Simulation summary

crystal & symmetry & theory & remark & highest-frequency Γ mode without LO–TO splitting [cm⁻¹] \\
\hline
ScZr2N3 & P-3m1 & PBEsol & without LO-TO splitting & 542 \\